Simulation summary

formula  symmetry  case  functional  density of states within about 0.4 eV of the Fermi level [states/eV per atom]
La8SiSb5  I-4  neutral La interstitial, 28-atom cell  HSE03  0.751
V4C3  Cmmm  neutral H interstitial, 28-atom cell  DFT-r2SCAN  0.552